formula  symmetry  functional  result
La2MgCu3Ge4  P-4m2  r2SCAN  bulk elastic modulus 89 GPa
β-Ga₂Se₃  Cc, #9  r2SCAN  hole mass 9° off the c-axis 0.30 m_0; b-axis hole mass mh,b 2.0 m_0; m* of holes at 9° from the normal to (100) 4.7 m_0
CrTiMoO₆  P4₂nm, #102  r2SCAN+U  local magnetic moment on Cr 2.41 Bohr magnetons; local magnetic moment on Ti 0.06 Bohr magnetons; local magnetic moment on Mo 0.63 Bohr magnetons
Zr₂Rh₅Pt  Pbam, #55  r2SCAN  Fermi-level density of states g(EF) in the presence of SOC 0.63 per eV per atom; cohesion energy calculated with SO coupling 6.15 eV/atom
C₄H₁₆N₂O₁₀  P1̄, #2  r2SCAN+rVV10 shifted to the HSE06 gap  refractive index for 589 nm light polarised at an angle of 24° to the a-axis 1.50; refractive index at 589 nm for light polarized at 15° to b 1.55; index of refraction at 589 nm for light polarized 42° from the c-axis 1.64
La₃Zn₂In  Cmmm, #65  r2SCAN  imaginary dielectric function ε2 (interband only) at 3 eV 9.1; imaginary dielectric function ε2 (interband only) at 5 eV 6.0
Cu₅(SeO₃)₄Cl₂  P2₁/c, #14  r2SCAN  E(VB) − E(VB−1) in the spin channel of the valence-band maximum 0.07 eV
CaAgSn₂Se₄  P2/m, #10  r2SCAN+rVV10  Fermi-level density of states g(EF) in the presence of SOC 0.22 per eV per atom